PrPS4 (space group I41/acd) (at 300 K) was studied in DFT-r2SCAN, where its lattice thermal conductivity equals 2.2 W/(m K), its isotopically pure lattice thermal conductivity equals 2.2 W/(m K), its lattice thermal conductivity in 100 nm grains equals 1.3 W/(m K), its lattice thermal diffusivity equals 1.5 mm²/s, its isochoric heat capacity equals 1.45 MJ/(m³ K) and its heat capacity weighted anharmonic linewidth percent of frequency equals 2.3.

Within r²SCAN+U, beta-chromic arsenate (at 600 K) is found to have a cubic forces at classical thermal displacements percent of harmonic of 21, a four phonon percent of heat carrying phonons scattering of 6 and a tunnelling percent of conductivity of 7.

Within r²SCAN + SOC, BaWN3 (space group C2/m) (remark: The undoped crystal's own electrons and holes change the coefficient by 10 μV/K or more up to 10¹⁸ per cm³ at 900 K, and the second set's often at heavier doping and lower temperature too. Those values hang on the gap, and on giving electrons and holes the same relaxation time. r2SCAN usually makes a gap too narrow. HSE06 gives these bands a gap of 2.02 eV) is found to have a undoped Seebeck coefficient (best conducting, 900 K) of -416 μV/K, a undoped Seebeck coefficient (second, 900 K) of 680 μV/K and a undoped Seebeck coefficient (third, 900 K) of 556 μV/K.

Hole transport in wurtzite magnesium selenide (space group P63mc) was studied in r²SCAN + SOC, where its highest power factor over relaxation time (300 K) equals 7.8 ×10¹⁰ W/(m K² s), its highest power factor over relaxation time (600 K) equals 23 ×10¹⁰ W/(m K² s) and its highest power factor over relaxation time (900 K) equals 44 ×10¹⁰ W/(m K² s).